Calculated properties

MnVO$_{4}$ (P2$_{1}$/c) ((010) in-plane biaxial strain of +2.4%) was studied in PBE, where its electronic DOS in a window of about ±0.4 eV centered on the Fermi energy equals 0.336 states/eV per atom, its near-E$_{F}$ spin polarization equals 68.86 %, its largest single-site spin moment (m$_{max}$) equals 2.767 μB, its energy relative to the unstrained structure equals 10.69 meV per atom and its average in-plane stress (tensile positive) equals 7.331 GPa. tungsten dioxide (Cmc2$_{1}$) (at the lattice parameters of HfO$_{2}$) was studied in PBEsol, where its electronic DOS in a window of about ±0.4 eV centered on the Fermi energy equals 1.337 states/eV per atom. Within PBE, Ba$_{3}$TaTi$_{2}$O$_{9}$ (P4/mmm) is found to have an electronic DOS in a window of about ±0.4 eV centered on the Fermi energy of 0.188 states/eV per atom and a near-E$_{F}$ spin polarization of 18.20 %. Zr$_{3}$Al$_{3}$C$_{5}$ (P6$_{3}$/mmc) ((10$\bar{1}$0) in-plane biaxial strain of -4.5%) was studied in r2SCAN, where its electronic DOS in a window of about ±0.4 eV centered on the Fermi energy equals 0.087 states/eV per atom, its energy relative to the unstrained structure equals 77.44 meV per atom and its average in-plane stress (tensile positive) equals -24.17 GPa. Within LDA, Li2PbIn (P4/mmm) (P4/mmm order with 67% unlike pairs) (remark: doubtful) is found to have an electronic DOS in a window of about ±0.4 eV centered on the Fermi energy of 0.329 states/eV per atom. Within PBE, Ti2W2AlC3 (P3m1) (-1% uniaxial strain along [0001]) is found to have an electronic DOS in a window of about ±0.4 eV centered on the Fermi energy of 0.295 states/eV per atom, an energy relative to the unstrained structure of 1.210 meV per atom and a longitudinal stress in uniaxial tension (+) or compression (−) of -3.084 GPa. Within r2SCAN, CoFePt6 (I4/mmm) is found to have an electronic DOS in a window of about ±0.4 eV centered on the Fermi energy of 0.795 states/eV per atom and a largest single-site spin moment (m$_{max}$) of 3.546 μB. Within PBEsol, Ag5CuSn2 (P21/m) (-1.2% uniaxial strain along [001]) is found to have an electronic DOS in a window of about ±0.4 eV centered on the Fermi energy of 0.253 states/eV per atom, an energy relative to the unstrained structure of 0.587 meV per atom and a longitudinal stress in uniaxial tension (+) or compression (−) of -0.965 GPa. WGeO$_{4}$ (Pmn2$_{1}$) was studied in PBEsol, where its electronic DOS in a window of about ±0.4 eV centered on the Fermi energy equals 0.157 states/eV per atom. Within r2SCAN, rock-salt cupric oxide is found to have an electronic DOS in a window of about ±0.4 eV centered on the Fermi energy of 0.717 states/eV per atom. Within PBE, Ca$_{3}$CrN$_{3}$ (P6$_{3}$/m) (under an applied pressure of 5 GPa) (remark: doubtful) is found to have an electronic DOS in a window of about ±0.4 eV centered on the Fermi energy of 0.421 states/eV per atom and a near-E$_{F}$ spin polarization of 37.72 %. Li3CoF6 (R-3) was studied in revPBE (remark: doubtful), where its electronic DOS in a window of about ±0.4 eV centered on the Fermi energy equals 0.433 states/eV per atom and its near-E$_{F}$ spin polarization equals -75.35 %. Within PBEsol, Mo$_{2}$TiN$_{3}$ (P2/m) (at the lattice parameters of Zr$_{2}$TiN$_{3}$) is found to have an electronic DOS in a window of about ±0.4 eV centered on the Fermi energy of 0.739 states/eV per atom. Within TPSS, Ge3As4 (P63/m) is found to have an electronic DOS in a window of about ±0.4 eV centered on the Fermi energy of 0.273 states/eV per atom. Within PBEsol, NbVW$_{2}$Ge$_{4}$Si$_{4}$ (Pmmm) (+6.75% shear deformation between [010] and [100]) is found to have an electronic DOS in a window of about ±0.4 eV centered on the Fermi energy of 0.302 states/eV per atom. MgAg (P3m1) was studied in LAK (remark: doubtful), where its electronic DOS in a window of about ±0.4 eV centered on the Fermi energy equals 0.290 states/eV per atom. Within WC, Si$_{2}$GeSb$_{4}$ (P2$_{1}$/m) is found to have an electronic DOS in a window of about ±0.4 eV centered on the Fermi energy of 0.354 states/eV per atom. Within vdW-DF-cx, pyrite-type palladium diselenide ((001) in-plane biaxial strain of +1.5%) is found to have an electronic DOS in a window of about ±0.4 eV centered on the Fermi energy of 0.564 states/eV per atom. ordered W$_{0.25}$Mo$_{0.75}$N (P3m1) (P3m1 site ordering, fraction of unlike pairs = 12%) was studied in LDA, where its electronic DOS in a window of about ±0.4 eV centered on the Fermi energy equals 0.386 states/eV per atom and its configurational energy (P$\bar{6}$m2 ordering taken as zero) equals -19.61 meV per atom. Within r2SCAN, Al8C5 (R-3m) is found to have an electronic DOS in a window of about ±0.4 eV centered on the Fermi energy of 0.203 states/eV per atom. Within PBE, TiCoSi (Pnma) is found to have an electronic DOS in a window of about ±0.4 eV centered on the Fermi energy of 0.765 states/eV per atom. chromium ditelluride (Pa$\bar{3}$) was studied in PBEsol, where its electronic DOS in a window of about ±0.4 eV centered on the Fermi energy equals 0.594 states/eV per atom and its largest single-site spin moment (m$_{max}$) equals 2.566 μB. Within PBE+rVV10L, HfTiV2O8 (Imm2) (+0.8% biaxial strain in the (001) plane) is found to have an electronic DOS in a window of about ±0.4 eV centered on the Fermi energy of 0.339 states/eV per atom, a near-E$_{F}$ spin polarization of 89.30 % and a largest single-site spin moment (m$_{max}$) of 0.998 μB. Within PBEsol, Co6HfZr2Si6 (C2/m) (+0.8% biaxial strain in the (001) plane) is found to have an electronic DOS in a window of about ±0.4 eV centered on the Fermi energy of 0.586 states/eV per atom, an energy relative to the unstrained structure of 2.074 meV per atom and an average in-plane stress (tensile positive) of 3.074 GPa. ReMoS2Se2 (Pm) was studied in LDA, where its electronic DOS in a window of about ±0.4 eV centered on the Fermi energy equals 0.385 states/eV per atom. NiMn (P4/mmm) (uniaxial [001] strain of -0.75%) was studied in PBEsol (remark: doubtful), where its electronic DOS in a window of about ±0.4 eV centered on the Fermi energy equals 0.937 states/eV per atom. Within r2SCAN, C14 YOs$_{2}$ (P6$_{3}$/mmc) ((0001) in-plane biaxial strain of -1.5%) is found to have an electronic DOS in a window of about ±0.4 eV centered on the Fermi energy of 0.774 states/eV per atom and an average in-plane stress (tensile positive) of -5.888 GPa. VMnFe$_{4}$ (P$\bar{6}$m2) was studied in r2SCAN (remark: doubtful: the average over energy may be far from the value at the Fermi level itself, and can even change the other way), where its electronic DOS in a window of about ±0.4 eV centered on the Fermi energy equals 0.712 states/eV per atom and its near-E$_{F}$ spin polarization equals -12.14 %. Within rVV10, Ge$_{5}$C$_{7}$ (P3m1) ((0001) in-plane biaxial strain of -2%) is found to have an electronic DOS in a window of about ±0.4 eV centered on the Fermi energy of 0.146 states/eV per atom and an average in-plane stress (tensile positive) of -8.130 GPa. TaWMo2Si8 (Cmm2) (at 3 GPa) was studied in PBEsol, where its electronic DOS in a window of about ±0.4 eV centered on the Fermi energy equals 0.235 states/eV per atom. ordered Ta$_{0.25}$Nb$_{0.75}$SSe (P3m1) was studied in LDA (VWN) (remark: doubtful), where its electronic DOS in a window of about ±0.4 eV centered on the Fermi energy equals 0.693 states/eV per atom. ordered PtGe$_{0.25}$Si$_{0.75}$ (Cmc2$_{1}$) was studied in r2SCAN, where its electronic DOS in a window of about ±0.4 eV centered on the Fermi energy equals 0.243 states/eV per atom.